Calculated properties

formula	space group	method	remark	enthalpy of mixing ΔH_mix from the I4/mcm end members LaAlO3 and BiAlO3 [meV/atom]
Al2BiLaO6	I-42m, #121	SevenNet-0 (machine-learned potential)	doubtful: the cell and its end members may not have kept one structure	7.244